Calculated properties

compound & space group & case & method & result \\
\hline
orthorhombic NbTi3O8 & Cmmm, No. 65 & neutral vacant Ti site (site 1 of 2), 24-atom cell, from the pure elements & DFT (r2SCAN) & E_form 10.58 eV \\
β-Y2Si2O7 & - & - & GW (G₀W₀@PBE) & theoretical band gap 7.00 eV \\